First-principles data

| crystal | space group | case | method | remark | A_iso(²⁹Si) [MHz] | axial spin-dipolar term b of the ²⁹Si A-tensor (A∥ = a_iso + 2b) [MHz] |
|---|---|---|---|---|---|---|
| diamond cubic silicon | Fd3̄m, no. 227 | boron-vacancy complex (V_Si–B_Si), charge 0, spin 1/2, about Cs symmetry, nucleus: Si with 4 Si at 2.36 Å, 5.89 Å from the atom with the most spin | HSE06 | the isotropic part lacks core polarization | -11.8 | -1.59 |